DFT results

Formula & Symmetry & System & lab value & Functional & Result \\
\hline
AuPd$_{4}$In & Cmmm, No. 65 & - & - & HSEsol & average volume per atom 15.6 Å3/atom \\
Pb2Cd2SnSe5 & R-3m & R-3m order with 25% unlike pairs & - & DFT-r2SCAN & effective mass of electrons 0.19 mₑ \\
Cd2Mg2SeTe3 & P3m1 & - & - & DFT-r2SCAN & effective mass of electrons 0.15 mₑ \\
SiC & P3m1, No. 156 & - & SiC (wurtzite, P63mc): static permittivity = 10 (298 K) & DFT-PBEsol & static dielectric constant 10.6 \\